Task: estimate the r2SCAN+rVV10 result for AgZn2InTe4 (I-42m).
Answer: volume 31 Å³ per atom

Task: estimate the GGA-PBEsol result for CsCl-type ScAl.
Answer: volume 19 Å³ per atom